Computed values

We ran GGA-PBEsol on the band of the rock of NH2 bonded to Si (6 modes per cell) at the reacting site before the step N-H* + HfBr4 → N-HfBr3* + HBr on β-Si3N4(0001) (NH2: 6.0 nm⁻², NH: 6.0 nm⁻²) (1.5 nm² supercell) (remark: such values missed their lab check in r2SCAN+rVV10) and found that its ω_harm (intensity-weighted mean) is 881 cm^-1.

When osmium on the silicon site in 4H-SiC in P63mc (4H polytype, charge 0, on the Si site with 4 C at 1.89 to 1.90 Å, atom: C with 3 Si at 1.88 Å and 1 Os at 1.99 Å, 2.0 Å from the defect) is calculated with r2SCAN ΔSCF (remark: such values missed their lab check), the C 1s core-level shift relative to the same site in the perfect crystal is 0.12 eV, the C 1s XPS chemical shift vs. the mean of all carbon sites in the defect-free crystal is 0.15 eV, the initial-state contribution to the C 1s core-level shift relative to the same site in the perfect crystal is 0.38 eV and the screening contribution to the C 1s binding-energy shift with respect to the corresponding site in the pristine crystal is -0.26 eV.

We ran LAK on r2SCAN geometries on an O atom (bonded to 3 Ga; 3.12 Å from the defect) at an O vacancy holding one H (charge -1; as H on metal; the missing O was bonded to 3 Ga; nearest metals Ga at 1.8 Å, Ga at 1.8 Å, Ga at 2.5 Å, Ga at 3.4 Å and Ga at 3.7 Å) in amorphous Ga-Zn oxide (Ga:Zn = 5:1) (remark: such values missed their lab check; a learned potential made the glass; metals trap two of the electrons) and found that its ¹⁷O QCC (C_Q) is 6.12 MHz.

We ran r²SCAN on carbon on the aluminum site in AlN (charge 0, Cs symmetry, local vibrational mode: the 2nd highest of 3) and found that its harmonic vibrational frequency is 960 cm^-1 and its vibrational frequency in the harmonic approximation with the defect's C labelled as ¹³C rather than ¹²C is 937 cm^-1.

When an ordered alloy with Mn on 1 of 8 Ga sites in GaAs in F-43m (neutral Ga7MnAs8 cell of symmetry F-43m, in shear on (111) along [11-2], other stresses relaxed) is calculated with r²SCAN, the stored elastic energy under 21% shear deformation is 75.5 meV atom⁻¹, the stored elastic energy under 24.5% shear deformation is 99.6 meV atom⁻¹, the stored elastic energy under 28% shear deformation is 125.6 meV atom⁻¹, the stored elastic energy under 31.5% shear deformation is 153.2 meV atom⁻¹, the stored elastic energy under 33.3% shear deformation is 167.9 meV atom⁻¹ and the stored elastic energy under 35% shear deformation is 181.3 meV atom⁻¹.

When an In atom (bonded to 5 O; to 6 O without the defect; 2.30 Å from the defect) at an O vacancy (charge +2; the missing O was bonded to 2 In and 1 Ga; nearest metals In at 2.2 Å, In at 2.3 Å, Ga at 2.8 Å, Ga at 3.3 Å and Ga at 3.5 Å) in amorphous In-Ga-O with In:Ga = 1:2 is calculated with HSE06 on r2SCAN geometries (remark: such values missed their lab check, which had only other elements; a learned potential made the glass; includes a lasting rearrangement of the glass), the ¹¹⁵In NMR quadrupolar coupling parameter C_Q is 264 MHz.

When the elementary step CHNH* + * → HCN* + H* on Pt(111) is calculated with RPBE//rev-vdW-DF2 (remark: not checked against measurements), the reaction energy for separately adsorbed reactants and products is 0.51 eV.

When the reaction HCl(g) → HCl(surface, split or whole) on hydroxyl-covered MgO(111) with a starting bridging OH coverage of 13.1 nm⁻², after HCl adsorption to 1.1 nm⁻² (surface unit cell of 0.92 nm²) is calculated with RPBE//r2SCAN+rVV10 (remark: not checked against measurements), the mean reaction energy between zero coverage and this coverage is -0.67 eV.

When gadolinium-doped HfO2 in the polar Pca2_1 phase, Gd on 6.25% of cation sites with compensating V_O on 1.56% of O sites ((001)-oriented film at +1% epitaxial strain, biaxial, one Hf30Gd2O63 special quasirandom structure, uniform switching through the Pbcm phase, oxygen ions passing through the cation planes) is calculated with LDA (remark: not checked against measurements), the transition-state energy for polarization switching, relative to the initial polar state is 158.2 meV per formula unit, the energy difference between the reversed and initial states at fixed dopant positions is 3.5 meV per formula unit and the spontaneous polarization P_s (half the switched charge along c) is 67.0 μC/cm².

When tellurium on the phosphorus site neighboring a vacancy on the gallium sublattice in GaP (charge -2, atom: Te with 3 Ga at 2.61 Å, part of the defect) is calculated with r2SCAN ΔSCF (remark: such values missed their lab check, which had only other elements; one k-point can split like atoms by about 0.3 eV), the Te 3d XPS chemical shift vs. Te on the P site (q = +1) is -1.33 eV, the initial-state contribution to the Te 3d core-level shift relative to substitutional Te on the P site in charge state +1 is -1.33 eV and the final-state relaxation contribution to the Te 3d BE shift (reference: Te on the P sublattice at charge +1) is 0.00 eV.

When gaseous W(CF3)Cl5 (name: pentachloro(trifluoromethyl)tungsten) is calculated with binary-encounter-Bethe (BEB) theory on G0W0 levels//ωB97X-D3(BJ) (remark: not checked against measurements), the k_iz (Maxwellian, T_e = 2 eV) is 3.7e-16 m³/s, the k_iz (Maxwellian, T_e = 3 eV) is 3.8e-15 m³/s, the k_iz (Maxwellian, T_e = 5 eV) is 2.8e-14 m³/s and the k_iz (Maxwellian, T_e = 10 eV) is 1.6e-13 m³/s.

When HCOOH* → HCO* + OH* on rhodium(111) with a preadsorbed acac layer of 1.3 acac per nm² (1.57 nm² cell, acac: acetylacetonate) is calculated with optB88-vdW//rev-vdW-DF2 (remark: the same calculation in rev-vdW-DF2 missed its lab check on clean surfaces' barriers; the barrier may be too high, as the path starts above the reactants' lowest state; the clean surface's value is doubtful; the clean surface's cell may differ in width), the TS energy shift, covered minus clean surface, gas-referenced is -0.05 eV.

We ran B2GP-PLYP-D3(BJ)//ωB97X-D3(BJ) on the gas-phase dissociation MnCp(CO)2(NH3) → Mn(CO)2(NH3) + Cp (remark: not checked against measurements; the double hybrid and the other functionals disagree) and found that its bond dissociation energy at 0 K is 5.42 eV.

When the reaction O-H* + O-SiH2(NEt2)* → (O)2SiH2* + HNEt2 (later ligand exchange; following O-H* + SiH2(NEt2)2 → O-SiH2(NEt2)* + HNEt2; the grafted Si is bonded to one O of the surface) on dimerized silicon (100)-(2×1) whose dimers each carry one hydrogen atom and one OH group, the latter always on the same side of the row (1.18 nm² surface cell) is calculated with HSE06-D3(BJ)//r2SCAN+rVV10 with a ωB97M-V cluster correction (remark: not checked against measurements; may be largely strain), the ΔE_rxn (to separated products) is 0.22 eV, the ΔE_rxn to the adsorbed products, prior to product desorption is -0.19 eV and the ΔE_des (gaseous product) is 0.41 eV.

We ran rev-vdW-DF2 on the elementary step CH3N(CH)CH2CN(CH)CH3* + * → CH3N(C)CH2CN(CH)CH3* + H* on Co(0001) (remark: not checked against measurements) and found that its reaction energy for separately adsorbed reactants and products is -0.55 eV.

When C-substituted Si3Ge (P-4m2, 1.04% of Si atoms replaced, dopant density 3.8×10²⁰ cm⁻³) (ordered alloy, neutral-dopant supercell, site adjacent to 4 Si atoms, cell held at the pristine r2SCAN lattice, -42m point symmetry at the site, spin-orbit coupling omitted) is calculated with r²SCAN (remark: not checked against measurements; another form is close in energy, and other methods may prefer it), the doping-induced valence band edge shift (aligned at the host cores) is 0.000 eV, the VBM spectral weight is 98 %, the carbon character of the valence band edge is 0.6 %, the CBM shift upon doping, with host-core alignment is -0.020 eV, the spectral weight retained by the conduction band edge is 98 % and the C character at the bottom of the conduction band is 0.0 %.

When a surface Hf atom (bonded to 6 O, and to N of the adsorbate; 1.1 Å below the adsorbate-free surface's top heavy atom) beside reacted SiMe3(NHSiMe3) (split into C3H10NSi (on Hf) and C3H9Si (on O)) on bare monoclinic HfO2(001) (coverage 0.95 per nm²) is calculated with r2SCAN+rVV10 (remark: the surface is metastable, as it has a lower form; other products may be lower), the distance from Hf to its nearest bonded O neighbour is 2.02 angstrom, the longest Hf–O bond length is 2.62 angstrom and the surface–adsorbate Hf–N bond length is 2.34 angstrom.

When an O-vacancy defect close to the Al2O3-on-GaAs(001) interface (GaAs termination: As) (located 1.8 Å into the amorphous Al2O3 film from interface 1, the upper As-terminated (001) GaAs surface, bonded to 3 Al atoms) is calculated with HSE (remark: one site in one model; one charge is only metastable; the glass itself may hold the carrier; this method missed its lab check), the 0/-2 CTL referenced to the VBM of amorphous Al2O3 is 5.42 eV, the E_CBM(a-Al2O3) − ε(0/-2) is 0.01 eV, the defect transition level (-1/-2) above E_V of GaAs is 1.42 eV, the depth of the (-1/-2) level below the GaAs conduction band minimum is -0.17 eV, the -1/-2 CTL referenced to the VBM of amorphous Al2O3 is 5.38 eV and the E_CBM(a-Al2O3) − ε(-1/-2) is 0.06 eV.

When an In atom (bonded to 6 O; 2.58 Å from the defect) at an O vacancy holding one H (charge -1; as H on metal; the missing O was bonded to 1 In and 2 Ga; nearest metals Ga at 1.6 Å, In at 1.7 Å, Ga at 2.1 Å, In at 3.5 Å and In at 3.6 Å) in amorphous multicomponent oxide with In, Ga and Zn cations in a mole ratio of 4:1:1 is calculated with r²SCAN (remark: such values missed their lab check, which had only other elements; a learned potential made the glass; it may ionize in a larger cell; metals trap two of the electrons, and in HSE06 such forms are almost never as stable as charge +1), the ¹¹⁵In NMR quadrupolar coupling parameter C_Q is -164 MHz and the asymmetry parameter η of the electric field gradient tensor is 0.39.

We ran r2SCAN+rVV10 on Pca2₁ HfO2 with Si on 3.12% and Ti on 3.12% of the cation sites (zero stress, one Hf30SiTiO64 SQS supercell, coherent switching, oxygen moving across the cation planes, Pbcm pathway) (remark: this method missed its lab check; real films switch at far lower fields) and found that its E_c (intrinsic, max. path slope, forward) is 18.8 MV/cm and its intrinsic E_c from the steepest slope of the path (backward) is 19.6 MV/cm.

We ran binary-encounter-Bethe (BEB) theory on Hartree-Fock orbitals with an ωB97M-V threshold on gaseous BMe3(OMe2) (name: (dimethyl ether)trimethylboron) (remark: this method missed its lab check) and found that its σ_max (total electron-impact ionization) is 18.5 Å².

We ran PBEsol on rescaled r2SCAN geometries on the As-O pair (As on Si's site and O off-centre on a vacant Ni site) in NiSi in Pnma (MnP type structure, 96-site supercell, 2.91 Å apart, on lattice sites 2.26 Å apart, sharing no host neighbours, O beside 3 Si) (remark: not checked against measurements; may include binding to the vacancy beside O) and found that its E_bind (> 0 attractive, < 0 repulsive) is 0.495 eV.

We ran r2SCAN+rVV10 + SOC on Cl on S's site beside Cl on S's site across the layer in free-standing monolayer 2H-WS2 (remark: such values missed their lab check) and found that its double donor level (+/2+) above E_v is -0.02 eV, its double donor level (+/2+) below E_c is 1.73 eV, its absolute (+2/+1) transition level (vacuum level = 0) is -5.74 eV, its donor level (0/+) above E_v is 0.75 eV, its donor level (0/+) below E_c is 0.96 eV and its absolute (+1/0) transition level (vacuum level = 0) is -4.97 eV.

When a polar-face SiO2/4H-SiC structure with one Si atom near the interface replaced by Ti (4H-SiC(000-1)/SiO2, C face, interface 2, 1.3 Å inside the SiC, site coordination 4 C) is calculated with HSE (remark: one site in one model; its depth differs with its charge), the M_tot (spin) for charge state -2 is 0.00 Bohr magnetons, the minimum bond length at the Ti atom (Ti–O bond), charge state -2 is 1.880 angstrom and the IAO charge on the titanium atom (q = -2) is 1.36 e.

When an ordered monolayer of the alkyne C8H6 (R-C≡CH → RCC* + ½ H2, R = phenyl) on bare Ta(110) surface (grafting density 3.72 molecules/nm², 2 per simulation cell) is calculated with rev-vdW-DF2, the mean count of surface attachment bonds is 6.5 per molecule and the mean bonding distance between carbon in the molecule and tantalum in the surface is 2.28 angstrom.

We ran a mean-field microkinetic model on optB88-vdW//rev-vdW-DF2 (worse than guessing on published processes) on thermal ALD of CoSi2 on Co/Si-terminated CoSi2(110) using CpCo(CO)2 followed by Si3H8 (doses: 10 Pa for 2 s then 100 Pa for 10 s, with 5 s purges) (remark: this model missed its lab check; the precursor already loosens a ligand as it lands; the model has no sink for the precursor's carbon, so any that stays limits growth; no growth of CoSi2, with solid C favoured; that may be false, as this functional puts deposition too far uphill) and found that its net Co atom uptake per ALD cycle at 100 °C is 0.00 atoms/nm², its net Si atom uptake per ALD cycle at 100 °C is 0.00 atoms/nm², its net Co atom uptake per ALD cycle at 200 °C is 0.00 atoms/nm², its net Si atom uptake per ALD cycle at 200 °C is 0.00 atoms/nm², its net Co atom uptake per ALD cycle at 300 °C is 0.00 atoms/nm² and its net Si atom uptake per ALD cycle at 300 °C is 0.00 atoms/nm².

When an O atom (of a hydroxyl; neighbours Ga at 1.91 Å (which has 4 O), Ga at 2.05 Å (6 O), Ga at 2.30 Å (6 O); H at 0.976 Å; 0.98 Å from the defect) at interstitial H (charge +1; as a hydroxyl; nearest metals Ga at 2.3 Å, Ga at 2.4 Å, Ga at 2.7 Å, Ga at 2.7 Å and Ga at 3.0 Å) in amorphous-phase Ga2O3 (1 eV broadening applied, energy calibrant: measured ZnO peak) is calculated with r2SCAN with half a core hole (remark: not checked against measurements; a learned potential made the glass), the X-ray absorption cross-section σ at O K-edge peak 1 of 2 is 1.47 Mb and the X-ray absorption cross-section σ at the 2nd of 2 O K-edge peaks is 1.57 Mb.

When a wurtzite Al0.67Sc0.33N(0001) film sandwiched between Ti-terminated TiN(111) electrodes under short-circuit conditions (8 cation planes thick, ordered alloy with zigzag chains of the rarer cation, rock-salt TiN strained to fit the film, single domain, with In in place of all the outermost cations at its top interface, polarized toward the top interface, at the interface that the polarization points away from) is calculated with r2SCAN+rVV10 (remark: not checked against measurements; the electrode is strained by up to 5.6%; an interface reacted), the N_contacts/A for N(film)–Ti(electrode) is 25.3 per nm², the minimum distance between N in the film and Ti in the electrode is 2.23 angstrom, the ⟨d⟩ of N(film)–Ti(electrode) contacts is 2.30 angstrom, the N_contacts/A for Al(film)–Ti(electrode) is 14.5 per nm², the minimum distance between Al in the film and Ti in the electrode is 2.62 angstrom and the ⟨d⟩ of Al(film)–Ti(electrode) contacts is 2.86 angstrom.

When an O atom (neighbours Ga at 1.86 Å (which has 4 O), Ga at 1.88 Å (4 O), Zn at 1.90 Å (3 O); 2.85 Å from the defect) at an O vacancy (charge +2; the missing O was bonded to 1 In, 1 Ga and 2 Zn; nearest metals Ga at 2.5 Å, In at 2.6 Å, Zn at 2.6 Å, Zn at 3.4 Å and Ga at 3.5 Å) in amorphous multicomponent oxide with In, Ga and Zn cations in a mole ratio of 1:2:1 (1 eV broadening applied, energy calibrant: measured ZnO peak) is calculated with r2SCAN with half a core hole (remark: not checked against measurements; a learned potential made the glass), the X-ray absorption cross-section σ at O K-edge peak 1 of 3 is 1.11 Mb, the X-ray absorption cross-section σ at the 2nd of 3 O K-edge peaks is 1.03 Mb and the photoabsorption cross-section σ at the 3rd of 3 O K-edge peaks is 0.66 Mb.

When the reaction Si3H8* → SiH3SiH2* + SiH3* on Si-terminated Mo3Si(110) precovered with 14.8 F per nm² (1.35 nm² cell) is calculated with RPBE//rev-vdW-DF2 (remark: the layer has a lower arrangement that the search missed; the surface itself rearranges; counts from the reactant's rearranged layer; the top may be too high, as its layer is in a higher form than the reactant's; may include a further rebuilding of the surface; the barrier may be too low, as DFT didn't follow the whole path; an earlier saddle may be higher), the TS energy vs. gas-phase reactant is 4.69 eV.

We ran CCSD(T)//ωB97X-D3(BJ) on the gas-phase ligand exchange MgCp2 + AlH3 → MgHCp + AlH2Cp (remark: not checked against measurements) and found that its enthalpy change of the reaction at 298 K is 81.4 kJ/mol.

We ran collision-limit rate theory on CCSD(T)//ωB97X-D3(BJ) on the exchange reaction Al(C2H5)2F(g) + Zn(C2H5)2(g) → Al(C2H5)3(g) + Zn(C2H5)F(g) (remark: not checked against measurements; no saddle was found, and the real rate may be far lower) and found that its log10 of an upper bound on the high-pressure-limit rate coefficient in cm³ molecule⁻¹ s⁻¹ at 100 °C is -23.8, its log10 of an upper bound on the high-pressure-limit rate coefficient in cm³ molecule⁻¹ s⁻¹ at 200 °C is -20.9, its log10 of an upper bound on the high-pressure-limit rate coefficient in cm³ molecule⁻¹ s⁻¹ at 300 °C is -19.0 and its log10 of an upper bound on the high-pressure-limit rate coefficient in cm³ molecule⁻¹ s⁻¹ at 400 °C is -17.6.